r2SCAN+rVV10 run on monoclinic AlPoBr [P2₁/c, no. 14], at a temperature of 300 K finished: κ_lat (a axis) = 0.49 W/m-K, lattice thermal conductivity along the b axis = 1.6 W/m-K, phonon thermal conductivity parallel to c = 1.1 W/m-K
r2SCAN+U run on trigonal DyCrTeO₆ [P-31c, no. 163], at a temperature of 300 K finished: κ_lat (a axis) = 12 W/m-K, lattice thermal conductivity along the b axis = 12 W/m-K, phonon thermal conductivity parallel to c = 10 W/m-K